Computed values

Within HSE06, O_i point defect near the interface of a-Al2O3 on a-InGaZn4O7 (d = 6.7 Å from interface 1 into the a-InGaZn4O7, bonded to 2 O (charge +2), bonded to 1 Ga, 1 In and 2 Zn (charge -2)) (remark: one site in one model) is found to have a net spin moment, q = -1 of 1 μB, a shortest bond length of the O atom, to Zn, charge state -1 of 1.994 angstrom, an IAO partial charge on O (charge state -1) of -0.68 e and a largest local magnetic moment by Hirshfeld analysis, on O, charge state -1 of 0.76 μB.
A Si dangling bond (backed by two Si and one Ge, a centre of the Pb family) near the interface of SiO2 on strained Si0.5Ge0.5(001), lattice-matched in-plane to Si (0.9 Å into the Si0.5Ge0.5 from interface 1, total charge 0, reaction: Si• + HCl → Si-Cl + H) was studied in HSE06 (remark: one path at one site in one model; a route with other bond changes is lower; the released atom ends up bonded, not free; the products have a lower arrangement; not checked against measurements), where its activation energy of the reverse reaction equals 0.99 eV.
a Si vacancy near the interface of Si4O5N2 on Si(001) (1.0 Å into the Si from interface 1, at a site bonded to 1 O + 3 Si) was studied in HSE06 (remark: one site in one model; one charge is only metastable; a nearby site is lower; a lower state of another sort isn't counted; this method missed its lab check), where its E(0/-1) − EV, with EV of Si equals 1.36 eV, its EC − Et (0/-1, Si) equals -0.23 eV, its thermodynamic transition level ε(0/-1) relative to the valence band maximum of amorphous Si4O5N2 equals 3.85 eV and its CTL (0/-1) depth below the a-Si4O5N2 CBM equals 2.15 eV.
Within r²SCAN+rVV10, the band of the skeletal bend at Si bonded to three C and three Ru (mixed with the symmetric Ru-Si stretch of Si bonded to three C and three Ru; Ru-C stretch of CH3 bonded to Ru and Si; one mode per cell) at the reacting site before the step SiMe3* → SiMe2* + Me* (earlier: SiMe3(NMe2) dissociates at its bond to NMe2) on clean Ru(0001) (cell area 1.0 nm²) is found to have a portion of the band attributable to the stated motion of 27 %.
Within HSE06 + a hydrogenic model with r²SCAN's band mass, an Ag interstitial in corundum-type Ga2O3 (remark: a lower state may be missing; less sure for a partly filled d or f shell; the host's gap may be too narrow; this method missed its lab check) is found to have an ε(+/0) − Ev of 4.62 eV and an Ec − ε(+/0) of 0.02 eV.
Within ωB97X-D3(BJ), the activated complex in the gas-phase protolytic reaction between WCl5I and HI that yields WCl4I2 and HCl (singlet pathway) is found to have a bond-breaking W···Cl distance of 2.57 angstrom, a Mayer bond order (MBO) of the W–Cl bond being broken of 0.68, a bond-breaking H···I distance of 1.72 angstrom, a Mayer bond order (MBO) of the H–I bond being broken of 0.69, a r(W–I) for the bond being formed of 2.90 angstrom and a BO_Mayer(W–I) of the forming bond of 0.65.
Within rev-vdW-DF2, Sn_5 cluster adsorbed on a freestanding MoS2 monolayer with a top-side S vacancy concentration of 1/16 (most favorable adsorption geometry found, cluster unreacted with the surface) (remark: the same calculation in r2SCAN+rVV10 missed its lab check; each separated part has a vacancy of its own) is found to have an energy gain per atom on clustering of isolated adatoms (positive if clustering is favorable) of -0.30 eV and a fragmentation energy into adsorbed clusters of 3 and 2 atoms of 0.40 eV.
An ordered monolayer of the thiol C11H22S (R-SH → RS* + ½ H2, R = undec-10-enyl) on clean Au(111) (molecular coverage 5.49 nm⁻², 2 per periodic cell) was studied in r²SCAN+rVV10 on rev-vdW-DF2 geometries (remark: this kind of calculation missed its lab check; without the metal adatoms that real thiolates bind; such changes were mostly too negative; without the herringbone reconstruction), where its work function shift relative to the uncoated surface equals -1.02 eV.
Within r²SCAN, As on O's site in bixbyite In2O3 (Ia-3) (net spin 1 μB at charge +4 and 0 μB at charge +3) (remark: it has rearranged away from the named sites; one charge is never the lowest (negative U); this method missed its lab check) is found to have an ε(4+/3+) − Ev of 0.76 eV and an Ec − ε(4+/3+) of 0.91 eV.
Within r²SCAN+rVV10, the band of the bend of NH bonded to Hf and N (the lower in wavenumber of 2 such; one mode per cell) at the reacting site after the step O-HfCl3* + Me2NNH2 → O-HfCl2(NHNMe2)* + HCl (earlier: HfCl4 binds at O-H and loses Cl as HCl) on α-cristobalite SiO2(101) surface with 4.9 single silanol groups per nm² (cell area 1.6 nm²) (remark: such values missed their lab check in r2SCAN+rVV10; the product may have lower forms; less sure, as it couples to atoms that were held) is found to have a harmonic wavenumber of 346 cm-1 and a harmonic band position after H → D exchange of 253 cm-1.
the reaction IrCp(CO)* → Ir(CO)* + (Cp)* on Ir(211) was studied in harmonic transition-state theory on r²SCAN+rVV10//rev-vdW-DF2 (remark: the same calculation in rev-vdW-DF2 missed its lab check on barriers; an adsorbate's ring lies on the surface, and has nearly left its metal; the barrier may be far too high, as the top wasn't joined to the reactant; no saddle, as the path falls straight to the products), where its log₁₀ of the forward rate constant kf (s⁻¹) at 200 °C equals 9.3, its log₁₀ of the forward rate constant kf (s⁻¹) at 300 °C equals 10.0 and its log₁₀ of the forward rate constant kf (s⁻¹) at 400 °C equals 10.4.
Within HSE06 on r²SCAN geometries, a Ga atom (bonded to 4 O at 1.78 to 1.88 Å) in amorphous oxide with a metal composition of In:Ga:Zn = 3:1:1 (quenched structure 6, no defects) (remark: such values missed their lab check; a learned potential made the glass) is found to have a ⁷¹Ga C_Q of 13.4 MHz.
tetragonal (P42/nmc) HfO2:Sc with Sc at a cation-site fraction of 6.25% and compensating V_O at an O-site fraction of 1.56% (epitaxially strained to the (111) plane of the polar phase at +1% biaxial strain, in its own lowest-energy orientation, single Hf30Sc2O63 SQS) was studied in LDA (remark: the same calculation in r2SCAN+rVV10 missed its lab check; the tetragonal cell is distorted, and is tetragonal only on average), where its total energy relative to the ferroelectric orthorhombic (Pca2_1) film equals 34.6 meV per formula unit.
The ligand transfer F* + AlCl2(CH3) → Cl* + AlFCl(CH3), which hands Cl to a top Zn atom (originally bonded to 5 F) on (110) surface of ZnF2 (1.65 nm² surface cell) was studied in r²SCAN+rVV10 (remark: not checked against measurements), where its lowest bound-state energy found, referenced to the separated reactants equals -3.39 eV and its ΔE from the most strongly bound state found to the isolated products equals 2.89 eV.
Within r²SCAN, interstitial Zn at the As core of the 90° Shockley partial in AlAs (F-43m) (Burgers vector 1/6⟨112⟩, line along ⟨110⟩, glide plane (111), core structure: glide set, with the double-period reconstruction, one defect per 16.1 Å of line) is found to have a nearest-neighbor distance of Zn at the dislocation core, charge state -2 of 2.37 angstrom, a Löwdin atomic charge of Zn at the dislocation core (defect charge state -2) of 1.27 e, a distance of the lowest-energy site from the dislocation core centre, charge state -2 of 5.4 angstrom and a ΔV/V (Voronoi) of its most favorable site in the clean core (q = -2) of 1.8 %.
A substitutional Ti impurity at the Hf site adjacent to a substitutional Zr impurity at the Hf site in monoclinic HfO2 (charge -1, spin 1/2, about C1 symmetry, nucleus: Hf with 7 O at 2.04 to 2.29 Å, 3.22 Å from the atom with the most spin) was studied in PBEsol on HSE06 geometries, where its Voronoi atomic spin population ρ equals 0.002 electrons.